Computed values

## ScNbRu2 [Fm-3m]
r2SCAN results
shear modulus: 100 GPa
Young's modulus: 257 GPa

## CaHf(BO3)2 [R-3]
PBE0 results
calculated least direct gap: 7.75 eV
calculated band gap with spin-orbit coupling: 7.73 eV
density: 4.94 g/cm³
energy above competing phases: -2 meV/atom

## calcium-ferrite-type CaGa2O4 [Pnma]
r2SCAN results
lattice thermal conductivity in its best direction at 300 K by the Boltzmann equation in r2SCAN: 10.68 W/(m K)

## kesterite Cu2BeSnSe4, temperature: 300, grain: 20, mass of: Sn, mass: 64.0
Boltzmann equation in r2SCAN+rVV10, with Sn's mass set to 64 results
mean lattice thermal conductivity in grains of 20 nm at 300 K by the Boltzmann equation in r2SCAN, with one element's mass changed: 1.46 W/(m K)

## ordered CuGa0.5Al0.5Te2 [I-4]
r2SCAN results
density: 5.57 g/cm³
energy above competing phases: 1 meV/atom
cohesive energy: 3.30 eV/atom

## Tl2SeBr6 [I4/m], (213)-oriented surface
r2SCAN results
surface energy: 0.09 J/m²

## ordered Mg0.25Hg0.5Cd0.25Te [I-42m]
HSE06 results
calculated least direct gap: 1.05 eV

## GdCdSn [P63/mmc]
r2SCAN, with independent particles results
film's extinction coefficient k at 365 nm: 2.70
film's refractive index n at 365 nm: 2.68

## RbAg2PO4 [I-42m]
r2SCAN results
shear modulus: 24 GPa
Young's modulus: 64 GPa

## ZrTa2C3 [P-3m1], (01-12)-oriented surface
r2SCAN results
work function: 3.36 eV

## Ti3Au4 [I4/mmm]
r2SCAN results
remark: the magnetic order is undecided
largest atomic moment: 0.53 μB
magnetisation: 0.06 T
size of the spin polarisation at Fermi level: 0.00 %
lead of parallel spins over the best other order: 1 meV per magnetic atom

## Cu8Fe2O5(PO4)4 [C2]
r2SCAN+U results
largest atomic moment: 4.01 μB
magnetisation: 0.00 T
lead of parallel spins over the best other order: -38 meV per magnetic atom

## hcp Hf [P63/mmc], (11-20) surface
r2SCAN results
surface energy: 1.99 J/m²

## chalcopyrite AgAlS2 [I-42d]
r2SCAN with independent particles and HSE06's gap, at long wavelengths results
long-wave birefringence by independent particles: 0.055
long-wave refractive index by independent particles: 2.26
observed: refractive index 2.3 (chalcopyrite)

## Sc4GeSe3 [Pm-3m]
r2SCAN results
density: 4.96 g/cm³
energy above competing phases: 10 meV/atom
cohesive energy: 5.10 eV/atom
states at Fermi level: 0.38 per eV per atom

## SrMg2Ga2N4 [P4/m]
r2SCAN results
electronic permittivity: 5.49
lowest optical vibration at Γ: 50 cm⁻¹
highest vibration at Γ, with the longitudinal shift: 769 cm⁻¹
mean frequency of the polar vibrations: 102 cm⁻¹

## Na3NiO3 [P-1], temperature: 300
Boltzmann equation in the hybrid HSE06 results
mean width of the phonons, as a share of their frequency, at 300 K by the Boltzmann equation in HSE06: 4.24 %
share of the lattice thermal conductivity that is tunnelling between modes at 300 K by the Boltzmann equation in HSE06: 19.62 %

## SbO(PO4) [P212121]
r2SCAN results
shear modulus: 59 GPa
Young's modulus: 143 GPa

## Sr2Ni5Zn5 [Pmmm]
r2SCAN results
net moment: 0.00 μB per atom

## chalcopyrite BeSiAs2
Boltzmann equation in r2SCAN results
share of the lattice thermal conductivity that is tunnelling between modes in r2SCAN at 300 K: 0.36 %
ratio of the best direction's lattice thermal conductivity to the worst's at 300 K by the Boltzmann equation in r2SCAN: 1.01
lattice thermal conductivity in its worst direction at 300 K by the Boltzmann equation in r2SCAN: 122.68 W/(m K)
mean width of the phonons, as a share of their frequency, in r2SCAN at 300 K: 0.2 %
mean lattice thermal conductivity at 300 K by the Boltzmann equation in r2SCAN: 123.29 W/(m K)

## YGeO [P4/nmm]
r2SCAN results
net moment: 0.00 μB per atom

## Y2MgGe2 [P4/mbm]
r2SCAN with the coupling to phonons results
Sommerfeld coefficient γ in r2SCAN, with any correction for spin-orbit coupling: 3.33 mJ/(mol K²)

## RbNbCl6 [C2/c]
HSE06 results
calculated least direct gap: 3.31 eV

## Y6TeO12 [R-3]
Boltzmann equation in r2SCAN results
share of the lattice thermal conductivity that is tunnelling between modes at 300 K by the Boltzmann equation in r2SCAN: 7.00 %
ratio of the best direction's lattice thermal conductivity to the worst's at 300 K by the Boltzmann equation in r2SCAN: 1.30
lattice thermal conductivity in its worst direction at 300 K by the Boltzmann equation in r2SCAN: 5.83 W/(m K)
mean width of the phonons, as a share of their frequency, at 300 K by the Boltzmann equation in r2SCAN: 1.70 %
mean lattice thermal conductivity in r2SCAN at 300 K: 6.41 W/(m K)